Calculated properties

amorphous Ti45C30N25, melt-quenched by PBEsol (remark: some light atoms bonded to each other; a learned potential made the glass) => dens. 4.58 g/cm^3
O-terminated TiN(111) (1 ML of O on the sites of the next N layer, with H on one third of the O atoms), F atom (bonded to Ti of the surface) of reacted ClF3 (split into Cl (on Ti), 2 × F (on Ti) and HF (with H from the slab, with no bond to the surface)), adsorbate coverage of 1.08 per nm² by r2SCAN ΔSCF on r2SCAN+rVV10 geometries (remark: not checked against measurements; an idealized termination; other products may be lower) => ΔEB(F 1s) + Φ(adsorbate-free surface), relative to the average over 3 F bonded to Cl in gaseous ClF3 -5.84 eV, initial-state part of the F 1s shift (relative to F bonded to Cl in gaseous ClF3, a mean over 3 such atoms, after adding the adsorbate-free surface's work function) -3.38 eV, final-state (screening) part of the F 1s shift (relative to F bonded to Cl in gaseous ClF3, a mean over 3 such atoms, after adding the adsorbate-free surface's work function) -2.46 eV
reaction Ru(C6H6)(chd)* → Ru(cyclo[CH2CHCHCHCHCH])(C6H6)* + H* on Al-terminated RuAl(100) precovered with 16.1 H per nm², 1.61 nm² cell, chd: 1,3-cyclohexadiene by RPBE//rev-vdW-DF2 (remark: DFT didn't follow the whole path) => forward barrier Ea,fwd, referenced to the adsorbed reactant 2.16 eV
reaction Ru(hfac)2(CO)2* → Ru(hfac)2(CO)* + CO* on Ru(0001) precovered with 12.6 Si per nm², 1.59 nm² cell, hfac: hexafluoroacetylacetonate by harmonic transition-state theory on optB88-vdW//rev-vdW-DF2 (remark: the same calculation in rev-vdW-DF2 missed its lab check on clean surfaces' barriers; an adsorbed state may be short-lived; the layer has a lower arrangement that the search missed; the surface itself rearranges; the search may have missed a lower arrangement of the layer; may be too fast, as any rise to the separated fragments isn't counted) => log10(kf/s⁻¹) at 200 °C 1.8, log10(kf/s⁻¹) at 300 °C 3.7, log10(kf/s⁻¹) at 400 °C 5.0
bare InP(110), surface P atom (bonded to H and 3 In; 0.4 Å below the adsorbate-free surface's top heavy atom) beside the adsorbed product of the step H2 → H* + H* (H2 dissociates at a bond to H), coverage 0.68 per nm² by r2SCAN+rVV10 (remark: the product may have lower forms) => internuclear distance of the phosphorus-hydrogen bond 1.42 Å, shortest P–In bond length 2.54 Å, longest P–In bond length 2.66 Å
initially bare MgO(100), then modified (O replaced by 2 Cl: 0.7 per nm²), recoil ejection of Cl from the surface, kick along the outward normal to the Cl atom, which has 2 Cl-Mg bonds to the surface and is outermost, 1.41 nm² cell at 0 K, one trajectory after a recoil of 5.393 eV by r2SCAN molecular dynamics => peak retarding force on the recoiling chlorine atom 1.30 eV/Å, vertical rise Δz of Cl at maximum force 0.79 Å, angle between the flight direction and the surface normal as the Cl comes clear 1 degrees, E∥ of Cl as it clears the surface 0.00 eV, Ek(slab) when the Cl gets clear of the surface 0.13 eV, maximum substrate atom displacement at the moment of Cl escape 0.25 Å
CTi (Fm-3m, #225), migration of the I interstitial, in its equilibrium configuration I kicks out a host C atom and occupies its site by r2SCAN+rVV10 + harmonic transition-state theory on rescaled r2SCAN geometries and vibrations (remark: not checked against measurements; the small cell strains the interstitial, raising its energy; the small cell strains the saddle, raising its energy; a lower path may have been missed; most of the impurity would be trapped at vacancies, so a measured diffusivity would be lower) => log10 of the diffusion coefficient in m²/s at 100 °C -86.2, log10 of the diffusion coefficient in m²/s at 400 °C -50.6, log10 of the diffusion coefficient in m²/s at 800 °C -34.1, diffusion activation energy Q (from the slope of the Arrhenius plot at 400 °C) 5.91 eV, log10 D0 (D0 in m²/s, T = 400 °C) -6.3
a free-standing (111) film of 5 cation layers cut from cubic (fluorite, Fm-3m) CeO2, with 1 × (O replaced by 2 Cl) on each face per 51 Å² cell by r2SCAN+rVV10 (remark: the same calculation in HSE06 missed its lab check; the k-mesh can miss a band edge) => ionisation energy from the bulk band edge (mean of both faces) 8.09 eV
gaseous HOF, name: hypofluorous acid by binary-encounter-Bethe (BEB) theory on G0W0 levels//ωB97X-D3(BJ) (remark: not checked against measurements) => 200 eV total electron ionisation (EI) cross-section 3.01 Å², 500 eV total electron ionisation (EI) cross-section 1.98 Å², 1000 eV total electron ionisation (EI) cross-section 1.26 Å²
paraguanajuatite (Bi2Se3), Cr interstitial defect (Cr(i)) by r2SCAN+rVV10 with HSE06 band edges (remark: a lower state may be missing; spin-orbit coupling matters here, and is left out; less sure for a partly filled d or f shell; this method missed its lab check) => transition level ε(+3/+2) measured from the VBM 0.38 eV, transition level ε(+3/+2) measured down from the CBM 0.42 eV, transition level ε(+2/+1) measured from the VBM 0.76 eV, transition level ε(+2/+1) measured down from the CBM 0.05 eV
gaseous GeCl3(NHtBu), name: (tert-butylamino)trichlorogermane by binary-encounter-Bethe (BEB) theory on G0W0 levels//ωB97X-D3(BJ) (remark: this method missed its lab check) => σ_max (total electron-impact ionization) 26.8 Å²
AlN(10-10) with 1 ML NH2 atop surface Al and 1 ML H atop surface N (one per site), band of the Al-N stretch of NH2 bonded to Al (mixed with the motion of the slab's own bonds; the lower in wavenumber of 2 such; 5 modes per cell) at the reacting site before the step N-H* + HfCl4 → N-HfCl3* + HCl, computational cell 0.9 nm² in area by r2SCAN+rVV10 (remark: not checked against measurements) => IR intensity per cell with the field normal to the surface 0.0 km/mol
interstitial O near the a-HfO2/a-InGaZn4O7 interface, distance 1.6 Å into a-HfO2 from interface 2, bonding: 1 O (q = +2), 1 Hf + 1 In + 2 Zn (q = -2) by HISS (remark: one site in one model; the defect moves or rebonds away from this site; its depth differs with its charge; the same calculation in HSE06 missed its lab check) => spacing of the (q/q−1) and (q+1/q) charge transition levels, U_eff = ε(q/q−1) − ε(q+1/q), at q = 0 -0.01 eV, spacing of the (q/q−1) and (q+1/q) charge transition levels, U_eff = ε(q/q−1) − ε(q+1/q), at q = -1 0.07 eV
reaction Rh(acac)(cod)(g) + 19 H2O(g) → Rh(s) + 8 CO2(g) + 5 CO(g) + 57/2 H2(g), acac: acetylacetonate, cod: 1,5-cyclooctadiene by optB88-vdW//rev-vdW-DF2 (remark: this method missed its lab check, putting depositions too far uphill) => reaction energy without zero-point or thermal corrections 14.80 eV, reaction free energy at 200 °C with each gas at 1 bar -3.02 eV, reaction free energy at 300 °C with each gas at 1 bar -5.60 eV, reaction free energy at 400 °C with each gas at 1 bar -8.24 eV
IrAl3 (P63/mmc), Na3As-type structure, in tension along [2-1-10], other stresses relaxed by PBEsol => true tensile stress at 1% strain 0.93 GPa, true tensile stress at 2.5% strain 2.69 GPa
Co/Si-terminated CoSi2(110) with H at the transition state for inward diffusion, 9.9 H/nm² (8/cell), weakest-bound adatom, surface ↔ subsurface (≤ 2.15 Å deep), most stable site of each, rest on the surface by rev-vdW-DF2 (remark: the saddle leads to a state with another adatom moved) => h_H above the clean-surface top atomic plane -1.50 Å, shortest H–Co distance 1.50 Å, shortest H–Si distance 1.86 Å, distance from H to its nearest H neighbor in the adlayer 3.49 Å, H Bader charge -0.36 e
Al(CH3)2Cl* → Al(CH3)2* + Cl* on Al-terminated Al3Ti(110) with 10.0 Cl nm⁻² preadsorbed, slab area 1.4 × 10⁻¹⁴ cm² per cell by RPBE//rev-vdW-DF2 (remark: the surface itself rearranges; the layer rearranges into a lower form than its reference; an adsorbed state may be short-lived; counts from the reactant's rearranged layer; may include a further rebuilding of the surface; the reactant is unbound in this method, so this means little) => forward barrier Ea,fwd, referenced to the adsorbed reactant 0.07 eV
wurtzite Al0.67Sc0.33N with Zn on 8.33% of the cation sites and Ti on 8.33% of the cation sites, stress-free, one quasi-random Al24Sc16Ti4Zn4N48 cell, lowest unconstrained path found for polarization reversal in 48 formula units by HSE06 on r2SCAN+rVV10 geometries (remark: not checked against measurements) => ferroelectric switching barrier 39.6 meV per formula unit
bare (111) surface of cubic bixbyite In2O3, F atom (bonded to 2 In of the surface) of reacted HF (split into F (on In) and H (on O)), adsorbate coverage of 0.56 per nm² by r2SCAN+rVV10 (remark: other products may be lower) => shortest adsorbate–surface F–In distance 2.22 Å, longest F–In(surf) bond length 2.29 Å, Δz above the uppermost heavy atom of the adsorbate-free surface 0.3 Å
α-cristobalite SiO2(101) with 4.9 single silanols per nm², band of the Hf-O stretch of OH bonded to Hf (mixed with the bend of OH bonded to Hf; the 3rd highest in wavenumber of 3 such; 2 modes per cell) at the reacting site before the step Hf-O-H* + SiCl4 → Hf-O-SiCl3* + HCl (earlier: HfCl4 binds at O-H and loses Cl as HCl, then H2O replaces the grafted group's Cl with OH, releasing HCl (three times)), 1.6 nm² cell by r2SCAN+rVV10 (remark: such values missed their lab check in r2SCAN+rVV10) => lowest harmonic normal-mode frequency within the band 536 cm-1, highest harmonic normal-mode frequency within the band 552 cm-1, harmonic wavenumber ν̃ probed by a surface-normal electric field 538 cm-1, ω_harm (E ∥ surface) 546 cm-1
gaseous Si(CF3)Cl2, name: dichloro(trifluoromethyl)silicon by G0W0@ωB97X-D3(BJ)//ωB97X-D3(BJ) (remark: not checked against measurements) => EB of occupied level 7 (numbered from the HOMO, degenerate levels grouped) 13.9 eV, EB of occupied level 8 (numbered from the HOMO, degenerate levels grouped) 14.0 eV, EB of occupied level 9 (numbered from the HOMO, degenerate levels grouped) 14.8 eV, EB of occupied level 10 (numbered from the HOMO, degenerate levels grouped) 15.1 eV, EB of occupied level 11 (numbered from the HOMO, degenerate levels grouped) 15.4 eV, EB of occupied level 12 (numbered from the HOMO, degenerate levels grouped) 16.0 eV
hydroxylated (-111) surface of monoclinic ZrO2 with 4.5 bridging OH groups per nm², C atom (bonded to 2 H, O and C) of intact adsorbed SiMe3(OEt), adsorbate coverage of 0.75 per nm² by r2SCAN ΔSCF on r2SCAN+rVV10 geometries (remark: not checked against measurements; a bond of the surface opens) => core-level C 1s binding-energy shift (relative to C bonded to 2 H, O and C in gaseous SiMe3(OEt)) -0.22 eV, initial-state part of the C 1s shift (relative to C bonded to 2 H, O and C in gaseous SiMe3(OEt)) 0.97 eV, final-state (screening) part of the C 1s shift (relative to C bonded to 2 H, O and C in gaseous SiMe3(OEt)) -1.19 eV
amorphous Ga-Zn oxide (Ga:Zn = 1:5), O atom (bonded to 4 Zn; 3.22 Å from the defect) at an O vacancy (charge 0; the missing O was bonded to 4 Zn; nearest metals Zn at 1.3 Å, Zn at 1.7 Å, Zn at 1.8 Å, Zn at 2.9 Å and Zn at 3.5 Å) by HSE06 on r2SCAN geometries (remark: such values missed their lab check; a learned potential made the glass) => oxygen-17 quadrupolar coupling C_Q -1.90 MHz
reaction ZrCpCl3* → ZrCpCl2* + Cl* on Si-terminated ZrSi2(021) (axes c < a < b) by harmonic transition-state theory on RPBE//rev-vdW-DF2 (remark: the barrier may be too low, as DFT didn't follow the whole path) => lg(k_rev/s⁻¹) at 300 °C, site-normalised, unit coverages 4.7, log10 of the probability of reaction per surface impingement from the gas at 300 °C -8.4
the second transition state in the aqueous cleavage of the Si-O bond of SiF3-OGa(OH)2(H2O) (a cluster model of a silicate of Ga) by OH⁻, 3 further explicit waters, etchant at 1 mol/L, associative path; at this point: H transfer by B3LYP-D4/C-PCM => Si–O(leaving group) distance 1.626 Å, absolute value of the imaginary frequency 659 cm-1
InGaZnO4 (space group R3m) with 6.25% B substitution on the Zn sublattice (7.7×10²⁰ cm⁻³), non-SOC calculation, crystal with distinct Ga and Zn layers, ordered array of charge-neutral dopants, local symmetry Cs, undoped lattice constants from r2SCAN by r²SCAN (remark: not checked against measurements; another form is close in energy, and other methods may prefer it) => energy shift of the top of the valence band on doping, with the cores of the host atoms lined up -0.031 eV, unfolded spectral weight of the valence band maximum 79 %, percentage contribution of boron to the valence band maximum (VBM) 0.0 %, energy shift of the bottom of the conduction band on doping, with the cores of the host atoms lined up -0.046 eV, spectral weight retained by the conduction band edge 98 %, CBM weight on B 0.3 %
the transition state of the gas-phase protolysis TiClI3 + HCl → TiCl2I2 + HI, singlet path by ωB97X-D3(BJ) => r(H–I) for the bond being formed 1.83 Å, Mayer bond order of the forming H-I bond 0.53
gas-phase protolysis RuCp2 + CH3CH2OH → Ru(CH3CH2O)Cp + CpH by ωB97M-V//ωB97X-D3(BJ) => Eckart κ(T) for the highest transition state at T = 100 °C 1, Eckart κ(T) for the highest transition state at T = 200 °C 1, Eckart κ(T) for the highest transition state at T = 300 °C 1, Eckart κ(T) for the highest transition state at T = 400 °C 1
adsorbate-free GaAs(110), reaction Zn (adatom) + Ga (top layer) → Zn (top layer) + Ga (adatom) (incorporation of an adatom), slab model with a 1.35 nm² lateral cell by r2SCAN+rVV10 (remark: not checked against measurements) => incorporation energy (negative if favorable) -0.24 eV
gas-phase reaction WOF4 + HN(CH3)2 → WO(N(CH3)2)F3 + HF by transition-state theory with Eckart tunneling on ωB97M-V//ωB97X-D3(BJ) (remark: this method missed its lab check on rates) => log10 k at 100 °C (high-pressure limit, k in cm³ molecule⁻¹ s⁻¹) -17.8, log10 k at 200 °C (high-pressure limit, k in cm³ molecule⁻¹ s⁻¹) -16.9, log10 k at 300 °C (high-pressure limit, k in cm³ molecule⁻¹ s⁻¹) -16.3, log10 k at 400 °C (high-pressure limit, k in cm³ molecule⁻¹ s⁻¹) -15.9
gas-phase ion-pair formation e⁻ + YCp2H → YCpH⁺ + Cp⁻ + e⁻ by B2GP-PLYP-D3(BJ)//ωB97X-D3(BJ) (remark: not checked against measurements) => thermodynamic threshold energy at 0 K 8.34 eV
missing As atom near the interface of Al2O3 on In0.5Ga0.5As(001) terminated by cations, site 7.9 Å inside In0.5Ga0.5As from interface 1, where the upper (001) face of In0.5Ga0.5As, terminated by cations, meets Al2O3, with 2 Ga and 2 In nearest neighbours by HSE06 (remark: one site in one model; this method missed its lab check) => A_iso(69Ga) of the atom with the highest spin population, q = -2 956.8 MHz